First-principles data

Mg$_2$Ag$_3$In(0 1 0) surface (Cmmm), 13.9-Å-thick slab by r2SCAN → specific surface energy 0.73 J/m^2